Simulation summary

SrAu2In2 (space group I4/mmm) | DFT (r2SCAN) | ωp 5.85 eV | rms band velocity at the Fermi level 8.20 ×10⁵ m/s | ρ0λ product 12.4 ×10⁻¹⁶ Ω m² | minimum plasma frequency 5.11 eV | largest principal plasma frequency 6.19 eV | resistivity × MFP along the best axis 10.9 ×10⁻¹⁶ Ω m²
Zn2InGa9 (space group P6/mmm) | DFT (r2SCAN) | ωp 7.80 eV | rms band velocity at the Fermi level 11.7 ×10⁵ m/s | ρ0λ product 9.78 ×10⁻¹⁶ Ω m² | minimum plasma frequency 7.78 eV | largest principal plasma frequency 7.84 eV | resistivity × MFP along the best axis 9.57 ×10⁻¹⁶ Ω m²
Ca₂IrPdP₂ (space group Pmc2₁, #26) | DFT (r2SCAN) | ωp 2.70 eV | rms band velocity at the Fermi level 2.95 ×10⁵ m/s | ρ0λ product 22.2 ×10⁻¹⁶ Ω m² | minimum plasma frequency 1.99 eV | largest principal plasma frequency 3.47 eV | resistivity × MFP along the best axis 15.4 ×10⁻¹⁶ Ω m²
Sr₃Si₅ (space group Fdd2, #43) | DFT (r2SCAN) | ωp 0.88 eV | rms band velocity at the Fermi level 2.14 ×10⁵ m/s | ρ0λ product 153 ×10⁻¹⁶ Ω m² | minimum plasma frequency 0.69 eV | largest principal plasma frequency 0.96 eV | resistivity × MFP along the best axis 129 ×10⁻¹⁶ Ω m²
Pd₈BiTe₂ (space group Cm, #8) | DFT (r2SCAN) | ωp 3.42 eV | rms band velocity at the Fermi level 4.11 ×10⁵ m/s | ρ0λ product 18.4 ×10⁻¹⁶ Ω m² | minimum plasma frequency 2.92 eV | largest principal plasma frequency 3.89 eV | resistivity × MFP along the best axis 14.4 ×10⁻¹⁶ Ω m²
WRu₃ (space group Pm3̄m, #221) | DFT (r2SCAN) | ωp 7.58 eV | rms band velocity at the Fermi level 5.87 ×10⁵ m/s | ρ0λ product 5.71 ×10⁻¹⁶ Ω m²
bismuth monophosphide (space group C2/m, #12) | r²SCAN+rVV10 | ωp 5.73 eV | rms band velocity at the Fermi level 13.3 ×10⁵ m/s | ρ0λ product 20.5 ×10⁻¹⁶ Ω m² | minimum plasma frequency 1.28 eV | largest principal plasma frequency 7.69 eV | resistivity × MFP along the best axis 11.6 ×10⁻¹⁶ Ω m²
Ba₂Mg₅Zn₄ (space group C2/m, #12) | DFT (r2SCAN) | ωp 3.16 eV | rms band velocity at the Fermi level 4.34 ×10⁵ m/s | ρ0λ product 23.7 ×10⁻¹⁶ Ω m² | minimum plasma frequency 2.68 eV | largest principal plasma frequency 3.56 eV | resistivity × MFP along the best axis 20.4 ×10⁻¹⁶ Ω m²
Zr₂NbRu (space group P4/mmm, #123) | DFT (r2SCAN) | ωp 5.45 eV | rms band velocity at the Fermi level 4.88 ×10⁵ m/s | ρ0λ product 8.52 ×10⁻¹⁶ Ω m² | minimum plasma frequency 4.02 eV | largest principal plasma frequency 6.04 eV | resistivity × MFP along the best axis 6.93 ×10⁻¹⁶ Ω m²
Fe₂Ni₆Cu (space group C2/m, #12) | DFT (r2SCAN) | ωp 5.92 eV | rms band velocity at the Fermi level 4.55 ×10⁵ m/s | ρ0λ product 9.57 ×10⁻¹⁶ Ω m² | minimum plasma frequency 5.86 eV | largest principal plasma frequency 6.02 eV | resistivity × MFP along the best axis 8.74 ×10⁻¹⁶ Ω m²
WCr3 (space group Fm-3m) | DFT (r2SCAN) | ωp 3.24 eV | rms band velocity at the Fermi level 5.10 ×10⁵ m/s | ρ0λ product 25.4 ×10⁻¹⁶ Ω m² | transport spin polarization 17 %
SnTaTe2 (space group P63/mmc) | r²SCAN+rVV10 | ωp 3.52 eV | rms band velocity at the Fermi level 5.18 ×10⁵ m/s | ρ0λ product 25.1 ×10⁻¹⁶ Ω m² | minimum plasma frequency 1.96 eV | largest principal plasma frequency 4.08 eV | resistivity × MFP along the best axis 20.1 ×10⁻¹⁶ Ω m²
Rb₂Mg₅Pb₃ (space group I4/mmm, #139) | DFT (r2SCAN) | ωp 2.01 eV | rms band velocity at the Fermi level 3.47 ×10⁵ m/s | ρ0λ product 46.5 ×10⁻¹⁶ Ω m² | minimum plasma frequency 0.53 eV | largest principal plasma frequency 2.44 eV | resistivity × MFP along the best axis 31.9 ×10⁻¹⁶ Ω m²
Pd₆GaBi (space group P4/mmm, #123) | DFT (r2SCAN) | ωp 2.09 eV | rms band velocity at the Fermi level 3.10 ×10⁵ m/s | ρ0λ product 41.3 ×10⁻¹⁶ Ω m² | minimum plasma frequency 2.02 eV | largest principal plasma frequency 2.13 eV | resistivity × MFP along the best axis 39.8 ×10⁻¹⁶ Ω m²
Na₃CeSn₂S₆ (space group C2/m, #12) | DFT (r2SCAN) | ωp 1.43 eV | rms band velocity at the Fermi level 1.96 ×10⁵ m/s | ρ0λ product 57.2 ×10⁻¹⁶ Ω m² | minimum plasma frequency 0.53 eV | largest principal plasma frequency 1.71 eV | resistivity × MFP along the best axis 40.4 ×10⁻¹⁶ Ω m²
Sc₂CuN (space group Cmcm, #63) | DFT (r2SCAN) | ωp 1.80 eV | rms band velocity at the Fermi level 1.72 ×10⁵ m/s | ρ0λ product 31.4 ×10⁻¹⁶ Ω m² | minimum plasma frequency 1.68 eV | largest principal plasma frequency 1.96 eV | resistivity × MFP along the best axis 25.8 ×10⁻¹⁶ Ω m²
Mn3Ni2Si (space group Fd-3m) | DFT (r2SCAN) | ωp 1.78 eV | rms band velocity at the Fermi level 1.69 ×10⁵ m/s | ρ0λ product 29.4 ×10⁻¹⁶ Ω m² | transport spin polarization 7 %
ScPdPtAg (space group Pmmm, #47) | DFT (r2SCAN) | ωp 3.09 eV | rms band velocity at the Fermi level 6.30 ×10⁵ m/s | ρ0λ product 36.8 ×10⁻¹⁶ Ω m² | minimum plasma frequency 2.78 eV | largest principal plasma frequency 3.26 eV | resistivity × MFP along the best axis 31.6 ×10⁻¹⁶ Ω m²
Y₇Ni₁₆ (space group I4̄2m, #121) | DFT (r2SCAN) | ωp 1.85 eV | rms band velocity at the Fermi level 1.55 ×10⁵ m/s | ρ0λ product 24.7 ×10⁻¹⁶ Ω m² | minimum plasma frequency 1.50 eV | largest principal plasma frequency 2.00 eV | resistivity × MFP along the best axis 21.2 ×10⁻¹⁶ Ω m²
Pr₂Al₃Ge₄ (space group Cmce, #64) | DFT (r2SCAN) | ωp 3.47 eV | rms band velocity at the Fermi level 6.29 ×10⁵ m/s | ρ0λ product 29.0 ×10⁻¹⁶ Ω m² | minimum plasma frequency 2.13 eV | largest principal plasma frequency 4.81 eV | resistivity × MFP along the best axis 18.8 ×10⁻¹⁶ Ω m²
Nb₂Te₃Se (space group P6̄m2, #187) | r²SCAN+rVV10 | ωp 1.44 eV | rms band velocity at the Fermi level 2.25 ×10⁵ m/s | ρ0λ product 59.6 ×10⁻¹⁶ Ω m² | minimum plasma frequency 0.79 eV | largest principal plasma frequency 1.67 eV | resistivity × MFP along the best axis 44.6 ×10⁻¹⁶ Ω m²
La₆Ge₂PS₃ (space group C2/m, #12) | r²SCAN+rVV10 | ωp 2.68 eV | rms band velocity at the Fermi level 5.80 ×10⁵ m/s | ρ0λ product 40.4 ×10⁻¹⁶ Ω m² | minimum plasma frequency 2.39 eV | largest principal plasma frequency 2.86 eV | resistivity × MFP along the best axis 35.2 ×10⁻¹⁶ Ω m²
MnFePt₃ (space group C2/c, #15) | DFT (r2SCAN) | ωp 3.14 eV | rms band velocity at the Fermi level 3.27 ×10⁵ m/s | ρ0λ product 18.1 ×10⁻¹⁶ Ω m² | minimum plasma frequency 2.88 eV | largest principal plasma frequency 3.49 eV | resistivity × MFP along the best axis 16.8 ×10⁻¹⁶ Ω m²
Sr₃Ag₂Bi₃ (space group Cmcm, #63) | r²SCAN+rVV10 | ωp 1.92 eV | rms band velocity at the Fermi level 3.81 ×10⁵ m/s | ρ0λ product 53.0 ×10⁻¹⁶ Ω m² | minimum plasma frequency 1.74 eV | largest principal plasma frequency 2.15 eV | resistivity × MFP along the best axis 41.1 ×10⁻¹⁶ Ω m²
Mg₂Ag₈Zn (space group Imm2, #44) | DFT (r2SCAN) | ωp 7.11 eV | rms band velocity at the Fermi level 10.4 ×10⁵ m/s | ρ0λ product 10.7 ×10⁻¹⁶ Ω m² | minimum plasma frequency 6.87 eV | largest principal plasma frequency 7.32 eV | resistivity × MFP along the best axis 9.93 ×10⁻¹⁶ Ω m²
Sr2MnCu3Ge4 (space group P-4m2) | DFT (r2SCAN) | ωp 4.44 eV | rms band velocity at the Fermi level 6.74 ×10⁵ m/s | ρ0λ product 17.9 ×10⁻¹⁶ Ω m² | minimum plasma frequency 1.05 eV | largest principal plasma frequency 5.39 eV | resistivity × MFP along the best axis 12.3 ×10⁻¹⁶ Ω m²
Sr₂Ag₄Zn₅ (space group Fmmm, #69) | DFT (r2SCAN) | ωp 5.09 eV | rms band velocity at the Fermi level 6.44 ×10⁵ m/s | ρ0λ product 13.4 ×10⁻¹⁶ Ω m² | minimum plasma frequency 4.67 eV | largest principal plasma frequency 5.72 eV | resistivity × MFP along the best axis 10.4 ×10⁻¹⁶ Ω m²
Ba₂Pt₆InGa (space group R3̄m, #166) | DFT (r2SCAN) | ωp 2.40 eV | rms band velocity at the Fermi level 5.11 ×10⁵ m/s | ρ0λ product 46.1 ×10⁻¹⁶ Ω m² | minimum plasma frequency 1.19 eV | largest principal plasma frequency 2.81 eV | resistivity × MFP along the best axis 34.4 ×10⁻¹⁶ Ω m²
Ti₂Ni₉Si (space group P4/mmm, #123) | DFT (r2SCAN) | ωp 1.91 eV | rms band velocity at the Fermi level 3.11 ×10⁵ m/s | ρ0λ product 42.7 ×10⁻¹⁶ Ω m² | minimum plasma frequency 1.23 eV | largest principal plasma frequency 2.18 eV | resistivity × MFP along the best axis 32.8 ×10⁻¹⁶ Ω m²
Ti₃VIn₂N₂ (space group P3m1, #156) | DFT (r2SCAN) | ωp 2.23 eV | rms band velocity at the Fermi level 2.45 ×10⁵ m/s | ρ0λ product 27.3 ×10⁻¹⁶ Ω m² | minimum plasma frequency 1.34 eV | largest principal plasma frequency 2.56 eV | resistivity × MFP along the best axis 21.7 ×10⁻¹⁶ Ω m²
rhenium(V) bromide (space group P1̄, #2) | r²SCAN+rVV10 | ωp 0.94 eV | rms band velocity at the Fermi level 1.38 ×10⁵ m/s | ρ0λ product 83.7 ×10⁻¹⁶ Ω m² | minimum plasma frequency 0.78 eV | largest principal plasma frequency 1.08 eV | resistivity × MFP along the best axis 68.3 ×10⁻¹⁶ Ω m²
Fe₃Co (space group P1̄, #2) | DFT (r2SCAN) | ωp 5.86 eV | rms band velocity at the Fermi level 6.89 ×10⁵ m/s | ρ0λ product 12.1 ×10⁻¹⁶ Ω m² | minimum plasma frequency 5.71 eV | largest principal plasma frequency 5.97 eV | resistivity × MFP along the best axis 11.5 ×10⁻¹⁶ Ω m²